{"compound": "AlGa2NAs2", "space_group": "I-4m2, No. 119", "system": "Zn on the Ga site, 1 in 10", "method": "LDA", "calculated occupied-unoccupied gap [eV]": 0.000}
{"compound": "AlSb", "system": "Te on the Sb site, 25% Te", "method": "PBE", "length of lattice vector a [Å]": 6.281, "⟨d⟩ from the doped site to its 4 NNs [Å]": 2.781, "relative change in volume per atom [%]": 2.409}